{"formula": "Fe3Li3Se4", "sg": "Cm", "case": "-4.5% biaxial strain in the (001) plane, other dimensions held", "xc": "PBEsol", "magnetic moment per atom [Bohr magnetons per atom]": 0.3}